DFT results

| compound | system | functional | remark | vertical level above valence band of Si0.5Ge0.5 (charge -2 to -1) [eV] | relaxation energy after the vertical transition (charge -2 to -1) [eV] | mass-weighted displacement ΔQ between the charge states (-1/-2) [amu^½ Å] |
|---|---|---|---|---|---|---|
| V_Si defect in the near-interface region of SiO2-on-Si0.5Ge0.5(001) with Si0.5Ge0.5 pseudomorphically strained to Si | 0.9 Å into the Si0.5Ge0.5 from interface 1, at a site bonded to 1 Ge + 2 O + 1 Si | HSE | one site in one model; one charge is only metastable; the defect moves or rebonds away from this site; this method missed its lab check; includes rebonding | 0.19 | 1.60 | 12.3 |